First-principles data

## a-GeSe₂, one Ne atom
transition-state theory on PBE0-D3(BJ) on r2SCAN+rVV10 geometries results
remark: not checked against measurements; a learned potential made the glass; uncertain by an order of magnitude or more; a real film may be far more permeable; in some cells the top is approximate, as no saddle converged
log10 permeability in mol/(m s Pa) at 25 °C (dilute-gas limit, median of 5 cells): -20.5
log10 permeability in mol/(m s Pa) at 200 °C (dilute-gas limit, median of 5 cells): -18.0
log10 permeability in mol/(m s Pa) at 400 °C (dilute-gas limit, median of 5 cells): -16.6